Compound; System; Theory; Remark; Adsorption energy E_ads of the reactant (negative = exothermic) [eV]; Reaction energy from separated reactants to separated products [eV]; ΔE_rxn from separated reactants to products still adsorbed on the surface [eV]; Energy change on desorption of the product molecule (adsorbed → gas) [eV]
(101) face of α-cristobalite (SiO2) bearing 4.9 single silanols (≡Si–OH) per square nanometre; reaction O-H* + Si2H6 → O-SiH2(SiH3)* + H2 (first ligand exchange), 1.63 nm² cell; HSE06-D3(BJ)//r²SCAN+rVV10 with a CCSD(T) cluster correction; not checked against measurements; -0.41; -1.04; -1.11; 0.07